DFT results

According to r²SCAN with spin–orbit coupling + Boltzmann transport with a constant mean free path, cubic LiMg₂Ga (space group #225) (r²SCAN geometry) (remark: the same calculation in r2SCAN missed its lab check) has a low-field Hall coefficient R_0 at T = 295 K of 1.08 ×10⁻¹⁰ m³/C.
According to r²SCAN with spin–orbit coupling + Boltzmann transport with a constant mean free path, Ca2In (space group Pnma) (r2SCAN structure, axes b < a < c) (remark: the same calculation in r2SCAN missed its lab check) has a weak-field ordinary Hall coefficient at 295 K with the magnetic field along the a axis of -1.46 ×10⁻¹⁰ m³/C, an ordinary low-field Hall coefficient R_H for B ∥ b at 295 K (negative for electrons) of -8.29 ×10⁻¹⁰ m³/C, a normal Hall coefficient at 295 K in a weak magnetic field parallel to c (negative for n-type conduction) of -0.543 ×10⁻¹⁰ m³/C and an orientation-averaged normal Hall coefficient at 295 K (low field, negative for n-type conduction) of -3.43 ×10⁻¹⁰ m³/C.
According to LAK + Boltzmann transport with a constant relaxation time, orthorhombic CaAuIn (space group #62) (relaxed using the r2SCAN functional, b the shortest axis and c the longest) (remark: the same calculation in r2SCAN missed its lab check on Hall coefficients for a constant mean free path) has a weak-field ordinary Hall coefficient at 295 K with the magnetic field along the a axis of 3.41 ×10⁻¹⁰ m³/C, an ordinary low-field Hall coefficient R_H for B ∥ b at 295 K (negative for electrons) of -5.63 ×10⁻¹⁰ m³/C, a normal Hall coefficient at 295 K in a weak magnetic field parallel to c (negative for n-type conduction) of -2.76 ×10⁻¹⁰ m³/C and an orientation-averaged normal Hall coefficient at 295 K (low field, negative for n-type conduction) of -1.66 ×10⁻¹⁰ m³/C.
At the HSE06 + Boltzmann transport with a constant mean free path level, cubic Sc₂Pd (space group #227) (r²SCAN geometry) (remark: the same calculation in r2SCAN missed its lab check; it has a gap, or nearly one, in some functional, so may be no metal) shows a low-field Hall coefficient R_0 at T = 295 K of 1.60 ×10⁻¹⁰ m³/C.
According to HSE06 + Boltzmann transport with a constant mean free path, Mg2Hg (space group Pnma) (r2SCAN structure, axes b < a < c) (remark: the same calculation in r2SCAN missed its lab check; the mean Hall coefficient's sign depends on the scattering that is assumed) has a weak-field ordinary Hall coefficient at 295 K with the magnetic field along the a axis of 0.624 ×10⁻¹⁰ m³/C, an ordinary low-field Hall coefficient R_H for B ∥ b at 295 K (negative for electrons) of -2.66 ×10⁻¹⁰ m³/C, a normal Hall coefficient at 295 K in a weak magnetic field parallel to c (negative for n-type conduction) of 0.541 ×10⁻¹⁰ m³/C and an orientation-averaged normal Hall coefficient at 295 K (low field, negative for n-type conduction) of -0.498 ×10⁻¹⁰ m³/C.
At the HSE06 + Boltzmann transport with a constant relaxation time level, Pd5As (space group C2/m) (r2SCAN structure, axes a < b < c) (remark: the same calculation in r2SCAN missed its lab check on Hall coefficients for a constant mean free path) shows an orientation-averaged normal Hall coefficient at 295 K (low field, negative for n-type conduction) of -1.05 ×10⁻¹⁰ m³/C.
At the LAK + Boltzmann transport with a constant mean free path level, V2B3 (space group Cmcm) (r2SCAN structure, axes c < a < b) (remark: the same calculation in r2SCAN missed its lab check; the mean Hall coefficient's sign depends on the scattering that is assumed) shows a weak-field ordinary Hall coefficient at 295 K with the magnetic field along the a axis of 0.190 ×10⁻¹⁰ m³/C, an ordinary low-field Hall coefficient R_H for B ∥ b at 295 K (negative for electrons) of 0.771 ×10⁻¹⁰ m³/C, a normal Hall coefficient at 295 K in a weak magnetic field parallel to c (negative for n-type conduction) of 1.54 ×10⁻¹⁰ m³/C and an orientation-averaged normal Hall coefficient at 295 K (low field, negative for n-type conduction) of 0.833 ×10⁻¹⁰ m³/C.
At the LAK + Boltzmann transport with a constant relaxation time level, SrIn2 (space group P63/mmc) (r2SCAN structure) (remark: the same calculation in r2SCAN missed its lab check on Hall coefficients for a constant mean free path; the mean Hall coefficient's sign depends on the scattering that is assumed; may not be converged; so anisotropic that a polycrystal's value can lie far from the mean) shows a weak-field ordinary Hall coefficient at 295 K with the magnetic field along the a axis of 128 ×10⁻¹⁰ m³/C, a normal Hall coefficient at 295 K in a weak magnetic field parallel to c (negative for n-type conduction) of 55.9 ×10⁻¹⁰ m³/C and an orientation-averaged normal Hall coefficient at 295 K (low field, negative for n-type conduction) of 104 ×10⁻¹⁰ m³/C.
At the LAK + Boltzmann transport with a constant relaxation time level, beta-NbPt₃ (crystal structure from r²SCAN, cell edges a, b, c in order of increasing length) (remark: the same calculation in r2SCAN missed its lab check on Hall coefficients for a constant mean free path; the mean Hall coefficient's sign depends on the scattering that is assumed; so anisotropic that a polycrystal's value can lie far from the mean) shows an orientation-averaged normal Hall coefficient at 295 K (low field, negative for n-type conduction) of 1.99 ×10⁻¹⁰ m³/C.
According to r²SCAN with spin–orbit coupling + Boltzmann transport with a constant mean free path, Mo3Sb7 (space group Im-3m) (r2SCAN structure) (remark: the same calculation in r2SCAN missed its lab check) has a low-field Hall coefficient R_0 at T = 295 K of 0.720 ×10⁻¹⁰ m³/C.
According to r²SCAN with spin–orbit coupling + Boltzmann transport with a constant relaxation time, hexagonal LaPd₂Al₃ (space group #191) (r²SCAN geometry) (remark: the same calculation in r2SCAN missed its lab check on Hall coefficients for a constant mean free path) has a weak-field ordinary Hall coefficient at 295 K with the magnetic field along the a axis of 0.182 ×10⁻¹⁰ m³/C, a normal Hall coefficient at 295 K in a weak magnetic field parallel to c (negative for n-type conduction) of 1.09 ×10⁻¹⁰ m³/C and an orientation-averaged normal Hall coefficient at 295 K (low field, negative for n-type conduction) of 0.485 ×10⁻¹⁰ m³/C.
At the LAK + Boltzmann transport with a constant relaxation time level, hexagonal CaZnPb (space group #194) (r²SCAN geometry) (remark: the same calculation in r2SCAN missed its lab check on Hall coefficients for a constant mean free path; the mean Hall coefficient's sign depends on the scattering that is assumed; so anisotropic that a polycrystal's value can lie far from the mean) shows a weak-field ordinary Hall coefficient at 295 K with the magnetic field along the a axis of 47.8 ×10⁻¹⁰ m³/C, a normal Hall coefficient at 295 K in a weak magnetic field parallel to c (negative for n-type conduction) of 140 ×10⁻¹⁰ m³/C and an orientation-averaged normal Hall coefficient at 295 K (low field, negative for n-type conduction) of 78.6 ×10⁻¹⁰ m³/C.
According to r²SCAN with spin–orbit coupling + Boltzmann transport with a constant relaxation time, tetragonal YPt₂Si₂ (space group #129) (r²SCAN geometry) (remark: the same calculation in r2SCAN missed its lab check on Hall coefficients for a constant mean free path) has a weak-field ordinary Hall coefficient at 295 K with the magnetic field along the a axis of 1.32 ×10⁻¹⁰ m³/C, a normal Hall coefficient at 295 K in a weak magnetic field parallel to c (negative for n-type conduction) of 0.131 ×10⁻¹⁰ m³/C and an orientation-averaged normal Hall coefficient at 295 K (low field, negative for n-type conduction) of 0.921 ×10⁻¹⁰ m³/C.
At the PBEsol + Boltzmann transport with a constant mean free path level, orthorhombic Ba₂BiSb₂ (space group #71) (crystal structure from r²SCAN, cell edges a, b, c in order of increasing length) (remark: the same calculation in r2SCAN missed its lab check; without dispersion, so weakly bound layers or chains may lie too far apart; a component's sign depends on the scattering that is assumed; so anisotropic that a polycrystal's value can lie far from the mean) shows a weak-field ordinary Hall coefficient at 295 K with the magnetic field along the a axis of 1.30 ×10⁻¹⁰ m³/C, an ordinary low-field Hall coefficient R_H for B ∥ b at 295 K (negative for electrons) of 23.1 ×10⁻¹⁰ m³/C, a normal Hall coefficient at 295 K in a weak magnetic field parallel to c (negative for n-type conduction) of 8.46 ×10⁻¹⁰ m³/C and an orientation-averaged normal Hall coefficient at 295 K (low field, negative for n-type conduction) of 10.9 ×10⁻¹⁰ m³/C.
According to PBEsol + Boltzmann transport with a constant mean free path, TiP-type ZrAs (r²SCAN geometry) (remark: the same calculation in r2SCAN missed its lab check) has a weak-field ordinary Hall coefficient at 295 K with the magnetic field along the a axis of -9.56 ×10⁻¹⁰ m³/C, a normal Hall coefficient at 295 K in a weak magnetic field parallel to c (negative for n-type conduction) of -8.53 ×10⁻¹⁰ m³/C and an orientation-averaged normal Hall coefficient at 295 K (low field, negative for n-type conduction) of -9.22 ×10⁻¹⁰ m³/C.
At the r²SCAN with spin–orbit coupling + Boltzmann transport with a constant mean free path level, Ba2Mg17 (space group R-3m) (r2SCAN structure) (remark: the same calculation in r2SCAN missed its lab check) shows a weak-field ordinary Hall coefficient at 295 K with the magnetic field along the a axis of 4.42 ×10⁻¹⁰ m³/C, a normal Hall coefficient at 295 K in a weak magnetic field parallel to c (negative for n-type conduction) of 4.88 ×10⁻¹⁰ m³/C and an orientation-averaged normal Hall coefficient at 295 K (low field, negative for n-type conduction) of 4.57 ×10⁻¹⁰ m³/C.
At the PBEsol + Boltzmann transport with a constant relaxation time level, SrNiSn3 (space group I4mm) (r2SCAN structure) (remark: the same calculation in r2SCAN missed its lab check on Hall coefficients for a constant mean free path; a component's sign depends on the scattering that is assumed) shows a weak-field ordinary Hall coefficient at 295 K with the magnetic field along the a axis of 3.98 ×10⁻¹⁰ m³/C, a normal Hall coefficient at 295 K in a weak magnetic field parallel to c (negative for n-type conduction) of 4.89 ×10⁻¹⁰ m³/C and an orientation-averaged normal Hall coefficient at 295 K (low field, negative for n-type conduction) of 4.29 ×10⁻¹⁰ m³/C.
At the LAK + Boltzmann transport with a constant mean free path level, MnP-type PtSi (relaxed using the r2SCAN functional, b the shortest axis and c the longest) (remark: the same calculation in r2SCAN missed its lab check; the lattice has imaginary phonons at 295 K in one or more functionals; the mean Hall coefficient's sign depends on the scattering that is assumed) shows a weak-field ordinary Hall coefficient at 295 K with the magnetic field along the a axis of 1.47 ×10⁻¹⁰ m³/C, an ordinary low-field Hall coefficient R_H for B ∥ b at 295 K (negative for electrons) of -4.28 ×10⁻¹⁰ m³/C, a normal Hall coefficient at 295 K in a weak magnetic field parallel to c (negative for n-type conduction) of 0.566 ×10⁻¹⁰ m³/C and an orientation-averaged normal Hall coefficient at 295 K (low field, negative for n-type conduction) of -0.748 ×10⁻¹⁰ m³/C.
According to LAK + Boltzmann transport with a constant mean free path, tetragonal W₂B (space group #140) (r²SCAN geometry) (remark: the same calculation in r2SCAN missed its lab check; the lattice has imaginary phonons at 295 K in one or more functionals) has a weak-field ordinary Hall coefficient at 295 K with the magnetic field along the a axis of -2.62 ×10⁻¹⁰ m³/C, a normal Hall coefficient at 295 K in a weak magnetic field parallel to c (negative for n-type conduction) of -0.732 ×10⁻¹⁰ m³/C and an orientation-averaged normal Hall coefficient at 295 K (low field, negative for n-type conduction) of -1.99 ×10⁻¹⁰ m³/C.
At the r²SCAN + Boltzmann transport with a constant relaxation time level, B2 RhGa (space group Pm-3m) (r2SCAN structure) (remark: this method missed its lab check on Hall coefficients for a constant mean free path; the mean Hall coefficient's sign depends on the scattering that is assumed) shows a low-field Hall coefficient R_0 at T = 295 K of 0.631 ×10⁻¹⁰ m³/C.
According to r²SCAN + Boltzmann transport with a constant relaxation time, orthorhombic Na₂HgPb (space group #63) (DFT structure at the r2SCAN level, a axis longest and c shortest) (remark: this method missed its lab check on Hall coefficients for a constant mean free path; a component's sign depends on the scattering that is assumed; so anisotropic that a polycrystal's value can lie far from the mean) has a weak-field ordinary Hall coefficient at 295 K with the magnetic field along the a axis of -10.0 ×10⁻¹⁰ m³/C, an ordinary low-field Hall coefficient R_H for B ∥ b at 295 K (negative for electrons) of 47.9 ×10⁻¹⁰ m³/C, a normal Hall coefficient at 295 K in a weak magnetic field parallel to c (negative for n-type conduction) of 34.4 ×10⁻¹⁰ m³/C and an orientation-averaged normal Hall coefficient at 295 K (low field, negative for n-type conduction) of 24.1 ×10⁻¹⁰ m³/C.
At the LAK + Boltzmann transport with a constant relaxation time level, Ni5Ge3 (space group C2/c) (r2SCAN structure, axes c < b < a) (remark: the same calculation in r2SCAN missed its lab check on Hall coefficients for a constant mean free path) shows an orientation-averaged normal Hall coefficient at 295 K (low field, negative for n-type conduction) of 0.767 ×10⁻¹⁰ m³/C.
According to HSE06 + Boltzmann transport with a constant mean free path, B2 TiRu (r²SCAN geometry) (remark: the same calculation in r2SCAN missed its lab check) has a low-field Hall coefficient R_0 at T = 295 K of 3.28 ×10⁻¹⁰ m³/C.
At the r²SCAN with spin–orbit coupling + Boltzmann transport with a constant mean free path level, tetragonal HfCuSiAs (space group #129) (r²SCAN geometry) (remark: the same calculation in r2SCAN missed its lab check; a component's sign depends on the scattering that is assumed; so anisotropic that a polycrystal's value can lie far from the mean) shows a weak-field ordinary Hall coefficient at 295 K with the magnetic field along the a axis of -8.94 ×10⁻¹⁰ m³/C, a normal Hall coefficient at 295 K in a weak magnetic field parallel to c (negative for n-type conduction) of 0.062 ×10⁻¹⁰ m³/C and an orientation-averaged normal Hall coefficient at 295 K (low field, negative for n-type conduction) of -5.94 ×10⁻¹⁰ m³/C.